Computed values

| Compound | Space group | Functional | G [GPa] | Modulus of elasticity [GPa] |
|---|---|---|---|---|
| WVN2 | #57 | r²SCAN | 187 | 462 |